Calculated properties

At the r2SCAN+rVV10 level, potassium tantalum chloride (KTaCl6) (C2/c) shows an elastic modulus c44 of 7.1 GPa, an elastic modulus c55 of 6.4 GPa, an elastic modulus c66 of 7.4 GPa, an elastic modulus c15 of -0.1 GPa, an elastic modulus c25 of -0.7 GPa and an elastic modulus c35 of 1.5 GPa.
According to r2SCAN, molybdenum manganese iridium germanide (MoMnIrGe) (F-43m) has a Bader volume averaged over Mo sites of 14.5 Å3, a Bader volume averaged over Mn sites of 10.0 Å3, a Bader volume averaged over Ir sites of 18.8 Å3 and a Bader volume averaged over Ge sites of 12.9 Å3.
According to r2SCAN + SOC, In2(C2O4)(SeO3)2·4H2O (P-1) has a r²SCAN bandgap including SOC of 3.95 eV.
According to r2SCAN+U shifted to the HSE06 gap, VLiSi2O6 clinopyroxene (C2/c) has a RI at 589 nm (35° from the c axis) of 1.70, a n (E ∥ b, λ = 589 nm) of 1.76 and a principal refractive index at 589 nm (15° from a) of 1.77.
According to r2SCAN, Er3Cu4Sn4 intermetallic (Immm) has an erbium 5d occupation number per atom of 2.2, a normalized first moment of the occupied Er 5d projected density of states about EF of -2.49 eV, a copper 3d occupation number per atom of 9.7, a normalized first moment of the occupied Cu 3d projected density of states about EF of -3.26 eV, a tin 5s occupation number per atom of 1.4 and a normalized first moment of the occupied Sn 5s projected density of states about EF of -8.01 eV.
According to r2SCAN, AgZn intermetallic (I4_1/amd) has a real part of the dielectric function at 633 nm of -21 and an imaginary permittivity ε″ at 633 nm of 14.
According to r2SCAN+rVV10 shifted to the HSE06 gap, barium cadmium chloride (BaCdCl4) (P4/nbm) has an absorption threshold for vertical transitions at α = 1 μm⁻¹ of 5.47 eV, a calculated absorption onset relative to the band gap of 0.02 eV, an absorption threshold for vertical transitions at α = 10 μm⁻¹ of 5.98 eV, a direct absorption coefficient at 589 nm of 0.00 per μm and a theoretical maximum power conversion efficiency of a 0.5 μm thick solar cell from direct absorption of 0.0 %.
According to r2SCAN+rVV10 shifted to the HSE06 gap, PF5 (I4/m) has an absorption threshold for vertical transitions at α = 1 μm⁻¹ of 9.80 eV, a calculated absorption onset relative to the band gap of 0.82 eV, an absorption threshold for vertical transitions at α = 10 μm⁻¹ of 10.20 eV, a direct absorption coefficient at 589 nm of 0.00 per μm and a theoretical maximum power conversion efficiency of a 0.5 μm thick solar cell from direct absorption of 0.0 %.